Computed values

[MoO2Cl2(H2O)2] (solvent: water), octahedral coordination, spin singlet
functional: ωB97M-V/SMD//B3LYP-D4 with 12 explicit outer waters
net IAO charge on the outer-sphere waters: 0.22 e

[CeF4(H2O)4] (solvent: water), eight-coordinate dodecahedral, singlet spin state
functional: ωB97M-V/SMD//B3LYP-D4 with 12 explicit outer waters
net IAO charge on the outer-sphere waters: 0.14 e